Simulation summary

G₀W₀@r2SCAN (with r2SCAN's spin-orbit coupling added) predicts that chalcopyrite MgSiAs2 [I-42d] has a calculated spin-orbit-corrected G0W0 minimum direct gap of 2.07 eV and a calculated offset of the smallest direct gap above the band gap in G0W0 with SOC of 0.00 eV.
G₀W₀@r2SCAN (with r2SCAN's spin-orbit coupling added) predicts that MgZr2O5 [Cmcm] has a calculated spin-orbit-corrected G0W0 minimum direct gap of 7.01 eV and a calculated offset of the smallest direct gap above the band gap in G0W0 with SOC of 0.12 eV.
G₀W₀@r2SCAN (with r2SCAN's spin-orbit coupling added) predicts that monoclinic PbHg2I6 [C2/c] has a calculated spin-orbit-corrected G0W0 minimum direct gap of 2.93 eV and a calculated offset of the smallest direct gap above the band gap in G0W0 with SOC of 0.20 eV.
G₀W₀@r2SCAN (with r2SCAN's spin-orbit coupling added) gives rhombohedral CdIn2Ga2P4Se [R3m] a calculated spin-orbit-corrected G0W0 minimum direct gap of 1.42 eV and a calculated offset of the smallest direct gap above the band gap in G0W0 with SOC of 0.00 eV.
G₀W₀@r2SCAN (with r2SCAN's spin-orbit coupling added) predicts that monoclinic Li2In2SiSe6 [Cc] has a calculated spin-orbit-corrected G0W0 minimum direct gap of 2.95 eV and a calculated offset of the smallest direct gap above the band gap in G0W0 with SOC of 0.00 eV.
G₀W₀@r2SCAN (with r2SCAN's spin-orbit coupling added) gives ZnBe2Se3 [Cc] a calculated spin-orbit-corrected G0W0 minimum direct gap of 4.40 eV and a calculated offset of the smallest direct gap above the band gap in G0W0 with SOC of 0.38 eV.
G₀W₀@r2SCAN (with r2SCAN's spin-orbit coupling added) predicts that Cd2Sn2SbP3 [C2] has a calculated spin-orbit-corrected G0W0 minimum direct gap of 0.70 eV and a calculated offset of the smallest direct gap above the band gap in G0W0 with SOC of 0.00 eV.
G₀W₀@r2SCAN gives cubic silicon tetrafluoride (SiF4) [I-43m] a calculated spin-orbit-corrected G0W0 minimum direct gap of 14.82 eV and a calculated offset of the smallest direct gap above the band gap in G0W0 with SOC of 0.86 eV.
G₀W₀@r2SCAN (with r2SCAN's spin-orbit coupling added) predicts that monoclinic InSbSe [Pm] has a calculated spin-orbit-corrected G0W0 minimum direct gap of 1.83 eV and a calculated offset of the smallest direct gap above the band gap in G0W0 with SOC of 0.27 eV.
G₀W₀@r2SCAN (with r2SCAN's spin-orbit coupling added) gives Sr2AlNbO6 [Fm-3m] a calculated spin-orbit-corrected G0W0 minimum direct gap of 5.07 eV and a calculated offset of the smallest direct gap above the band gap in G0W0 with SOC of 0.00 eV.
G₀W₀@r2SCAN (with r2SCAN's spin-orbit coupling added) predicts that Aurivillius-phase strontium bismuth tantalate [Cmc21] has a calculated spin-orbit-corrected G0W0 minimum direct gap of 4.21 eV and a calculated offset of the smallest direct gap above the band gap in G0W0 with SOC of 0.05 eV.
G₀W₀@r2SCAN predicts that Al4CON2 [I-42m] has a calculated spin-orbit-corrected G0W0 minimum direct gap of 4.25 eV and a calculated offset of the smallest direct gap above the band gap in G0W0 with SOC of 0.56 eV.
G₀W₀@r2SCAN (with r2SCAN's spin-orbit coupling added) gives orthorhombic BiInSe3 [Ama2] a calculated spin-orbit-corrected G0W0 minimum direct gap of 1.84 eV and a calculated offset of the smallest direct gap above the band gap in G0W0 with SOC of 0.24 eV.
G₀W₀@r2SCAN (with r2SCAN's spin-orbit coupling added) gives rhombohedral InGaSeS [R3m] a calculated spin-orbit-corrected G0W0 minimum direct gap of 2.03 eV and a calculated offset of the smallest direct gap above the band gap in G0W0 with SOC of 0.00 eV.
G₀W₀@r2SCAN (with r2SCAN's spin-orbit coupling added) predicts that Bi2MgO5 [Pbca] has a calculated spin-orbit-corrected G0W0 minimum direct gap of 2.05 eV and a calculated offset of the smallest direct gap above the band gap in G0W0 with SOC of 0.04 eV.
G₀W₀@r2SCAN gives liberite (lithium beryllium silicate) a calculated spin-orbit-corrected G0W0 minimum direct gap of 10.14 eV and a calculated offset of the smallest direct gap above the band gap in G0W0 with SOC of 0.30 eV.
G₀W₀@r2SCAN (with r2SCAN's spin-orbit coupling added) predicts that triclinic Pb3(BO3)2 [P-1] has a calculated spin-orbit-corrected G0W0 minimum direct gap of 3.83 eV and a calculated offset of the smallest direct gap above the band gap in G0W0 with SOC of 0.12 eV.
G₀W₀@r2SCAN (with r2SCAN's spin-orbit coupling added) gives rhombohedral Sr2SeS [R-3m] a calculated spin-orbit-corrected G0W0 minimum direct gap of 4.59 eV and a calculated offset of the smallest direct gap above the band gap in G0W0 with SOC of 0.59 eV.
G₀W₀@r2SCAN (with r2SCAN's spin-orbit coupling added) predicts that rhombohedral HgCd4S5 [R3m] has a calculated spin-orbit-corrected G0W0 minimum direct gap of 1.60 eV and a calculated offset of the smallest direct gap above the band gap in G0W0 with SOC of 0.00 eV.
G₀W₀@r2SCAN (with r2SCAN's spin-orbit coupling added) gives monoclinic LaAl3O6 [C2/c] a calculated spin-orbit-corrected G0W0 minimum direct gap of 6.97 eV and a calculated offset of the smallest direct gap above the band gap in G0W0 with SOC of 0.09 eV.
G₀W₀@r2SCAN (with r2SCAN's spin-orbit coupling added) gives tetragonal MgZn3Te4 [P-4m2] a calculated spin-orbit-corrected G0W0 minimum direct gap of 2.57 eV and a calculated offset of the smallest direct gap above the band gap in G0W0 with SOC of 0.00 eV.
G₀W₀@r2SCAN (with r2SCAN's spin-orbit coupling added) predicts that AgSbBr4 [P2/c] has a calculated spin-orbit-corrected G0W0 minimum direct gap of 3.46 eV and a calculated offset of the smallest direct gap above the band gap in G0W0 with SOC of 0.00 eV.
G₀W₀@r2SCAN (with r2SCAN's spin-orbit coupling added) gives Ag2GaAlS4 [I-4] a calculated spin-orbit-corrected G0W0 minimum direct gap of 2.90 eV and a calculated offset of the smallest direct gap above the band gap in G0W0 with SOC of 0.00 eV.
G₀W₀@r2SCAN (with r2SCAN's spin-orbit coupling added) gives monoclinic Mg2HgTe3 [Cc] a calculated spin-orbit-corrected G0W0 minimum direct gap of 2.26 eV and a calculated offset of the smallest direct gap above the band gap in G0W0 with SOC of 0.00 eV.